DFT results

compound	space group	system	functional	remark	result	experiment
PtTe₅	Cmmm	-	r2SCAN+rVV10	-	formation energy from the elements -0.14 eV atom⁻¹	-
InGa3As2Sb2	Amm2	-	HSE06	-	computed E_gap 0.17 eV	-
B₃In₂Sb₅	R3m	-	PBEsol	-	density 6.254 g/cc; mean NN distance 2.384 angstrom; cell parameter a 3.553 angstrom; lattice parameter c 63.44 angstrom; B-site bond length averaged over the 4 nearest neighbours 2.221 angstrom	-
Cd₂HgSeTe₂	Cm	+1.12% shear strain between [001] and [010]	HSE06	-	computed minimum direct energy gap 0.834 eV; strain-induced change in total energy 0.286 meV per atom; stress in shear 0.247 GPa	-
MgSiO3 post-perovskite	Cmcm	+1% uniaxial strain along [010]	r2SCAN	-	computed minimum direct energy gap 5.928 eV	unstrained MgSiO3 (enstatite, Pbca): band gap = 8.8 eV (300 K, normal-incidence specular reflectance)
BaHfP2O8	C2/m	+0.75% uniaxial strain along [001]	r2SCAN	without LO-TO splitting	maximum zone-center phonon frequency (no LO-TO splitting) 1195 cm^-1	-
In2GaAlTe4	C2	-	HSE06	-	atomic volume 34.4 A^3/atom	-
NiPtScZn	I-4m2	-	SCAN+rVV10	-	formation energy from the elements -0.81 eV atom⁻¹	-
MgZnS2	Pmc21	-	PBEsol	-	computed minimum direct energy gap 2.625 eV	-
AsLiO₅Zr	C2/c	-	HSE06	-	lowest q = 0 optical phonon frequency ν_opt (minus sign if imaginary) -134.9 cm^-1	-
Cs₆OTe₂	P-3m1	-	r2SCAN+D3(BJ)-ATM	-	static dielectric constant κ 10.1	-
ClFH₄Rb₂Zn₂	I4/mmm	-	rVV10	-	bulk elastic modulus 43 GPa	-